| formula | space group | case | theory | result | experiment |
|---|---|---|---|---|---|
| ilmenite-type LiNbO3 | R-3 | (0001) surface, 9.5 Å film | HSE06@PBE | calculated energy band gap 6.00 eV | bulk LiNbO3 (R3c): band gap = 4.0 eV (approximate) |
| Cu3AsS4 | Pmn21 | Co substituting for Cu (site 1 of 2), 1 in 12 | GGA-PBE | calculated energy of the lowest unoccupied state relative to the highest occupied state 0.000 eV | - |